When Mg4Ag3Ga (P4/mmm) is calculated with r2SCAN, the lattice constant a is 3.298 Å and the lattice constant c is 13.36 Å.
When CsZnBr3(001) surface (C2/m) (thickness t = 5.8 Å) is calculated with GAM (remark: doubtful: it includes the strain energy of another functional's geometry), the surface energy is 0.07 J/m2.
When the (100) surface of Cd3Hg2S3Se2 (C2) (18.8 Å film) is calculated with LDA, the electron affinity is 5.51 eV.
When Ta2Pt2Se5Te3 (P3m1) is calculated with rev-vdW-DF2, the density of states within about 0.4 eV of the Fermi level is 0.415 states/eV per atom.
When Bi2OSF2 (Pmc21) is calculated with r2SCAN, the hole mass (harmonic mean over directions) is 1.536 m_e.
We ran HSE06 on a neutral S vacancy (site 3 of 5) in a sheet of Hf2TiS5Se (27-atom cell, from the pure elements) (remark: doubtful: it includes the strain energy of another functional's geometry) and found that its formation energy is 3.02 eV.
When a neutral Rb vacancy in K2PtCl6-type Rb2ZrCl6 (supercell size: 36 atoms) is calculated with r2SCAN, the mean outward shift of the defect site's first shell of neighbours is 0.064 Å and the largest shift of a host atom is 0.064 Å.
We ran HSE06 on Cd3S2Te (Cm) and found that its calculated widest gap near the Fermi level is 1.402 eV and its calculated gap between filled and empty levels is 1.402 eV.
When the (010) surface of CdZn2S3 (Cc) (11.7 Å film) is calculated with r2SCAN, the mean distance to the nearest neighbour is 2.331 Å, the distance between the film's outermost nuclei is 10.12 Å and the shortest distance between two atoms is 2.245 Å.
We ran B3LYP on Sn6Ge2Te5Se3 (Immm) (remark: doubtful: it includes the strain energy of another functional's geometry) and found that its energy of mixing from Sn3GeTe4 and Sn3GeSe4 in the P4/mmm structure is 9.416 meV/atom.
We ran LDA on Sc2ZrIn(100) surface (I4/mmm) (thickness t = 8.8 Å) (remark: doubtful: it includes the strain energy of another functional's geometry) and found that its surface energy is 1.58 J/m2.
When HfZr2NbN4 (P4/mmm) is calculated with TM, the density of states within about 0.4 eV of the Fermi level is 0.333 states/eV per atom.